wurtzite ZnO, Cu_Zn–V_O pair, charge +2, spin 1/2, about Cs symmetry, nucleus: Zn with 4 O at 1.95 to 2.01 Å, 3.15 Å from the atom with the most spin, mean of 2 alike
functional: DD-PBE0 on HSE06 geometries
CQ(⁶⁷Zn): 8.54 MHz
Voronoi spin population of the atom: 0.004 electrons

ZnGaInO4 (P2/m), F_O–F_i pair, Ga and Zn ordered in rows, charge +1, spin 1/2, on the O site with 2 Ga and 2 Zn at a mean 1.99 Å, about C1 symmetry, nucleus: Zn with 5 O at 1.96 to 2.13 Å, 2.13 Å from the atom with the most spin
functional: HSE06
CQ(⁶⁷Zn): -12.3 MHz
ηQ: 0.51
Voronoi spin population of the atom: -0.003 electrons
Ns↑ − Ns↓ in the atom's PAW sphere: -0.006 electrons
spin-up minus spin-down p occupation in the atom's PAW sphere: -0.006 electrons
d-orbital spin population in the atom's PAW sphere: 0.010 electrons